DFT (PBE) run on Nb₆PtAl (space group No. 200) finished: theoretical density = 9.279 g/cm^3, average nearest-neighbor distance ⟨dNN⟩ = 2.656 Å, length of lattice vector a = 5.186 Å, average distance from the Nb site to its 14 nearest neighbors = 3.014 Å
DFT (PBEsol) run on Rb₈SnGeS₈ (space group No. 216), [001] axis strained uniaxially by +1.5% finished: theoretical density = 3.207 g/cm^3, average nearest-neighbor distance ⟨dNN⟩ = 2.756 Å, minimum first-shell distance around Sn = 2.406 Å, distance from tin to the furthest atom in its first coordination sphere = 2.406 Å, average lateral strain = -0.315 %
DFT (PBE) run on ZnTe (zinc telluride) (space group No. 180) finished: theoretical density = 6.017 g/cm^3, average nearest-neighbor distance ⟨dNN⟩ = 2.715 Å, length of lattice vector a = 4.346 Å, lattice parameter c = 9.768 Å, average distance from the Zn site to its 2 nearest neighbors = 2.715 Å; vs experiment: ZnTe (cubic, F-43m): density = 5.636 g/cm³ (single crystal, 298 K)
DFT (PBEsol) run on MnAu (space group No. 221) (remark: not the ground state) finished: theoretical density = 13.16 g/cm^3, average nearest-neighbor distance ⟨dNN⟩ = 2.743 Å, length of lattice vector a = 3.168 Å, average distance from the Mn site to its 8 nearest neighbors = 2.743 Å; vs experiment: a = 3.255 Å (β, CsCl type)
DFT (PBEsol) run on Y2PCl2F (space group Pmmm) finished: theoretical density = 3.391 g/cm^3, average nearest-neighbor distance ⟨dNN⟩ = 2.539 Å, length of lattice vector a = 4.883 Å, b = 5.467 Å, lattice parameter c = 5.479 Å, average distance from the F site to its 2 nearest neighbors = 2.442 Å
DFT (PBEsol) run on rock-salt lanthanum monoantimonide (space group No. 225) finished: theoretical density = 6.444 g/cm^3, average nearest-neighbor distance ⟨dNN⟩ = 3.226 Å, length of lattice vector a = 6.453 Å, average distance from the Sb site to its 6 nearest neighbors = 3.226 Å; vs experiment: a = 6.47 Å (rock-salt)
DFT (PBE) run on Ru₆PtNiSi₄ (space group No. 6) finished: theoretical density = 10.19 g/cm^3, average nearest-neighbor distance ⟨dNN⟩ = 2.441 Å, length of lattice vector a = 5.296 Å, b = 4.019 Å, lattice parameter c = 7.445 Å, conventional unit cell angle β = 90.70 degrees
DFT (PBE) run on cubic tricesium antimonide, (110) biaxial strain, ε = +1.6% finished: theoretical density = 4.136 g/cm^3, average nearest-neighbor distance ⟨dNN⟩ = 4.041 Å, minimum first-shell distance around Sb = 4.036 Å, distance from antimony to the furthest atom in its first coordination sphere = 4.123 Å, strain along the (110) plane normal = -0.899 %; vs experiment: unstrained Cs3Sb (cubic, Fm-3m): density = 4.4 g/cm³